Calculated properties

Within PBEsol, orthorhombic TaMn5 (space group Cmmm) is found to have an enthalpy of formation of 0.03 eV per atom.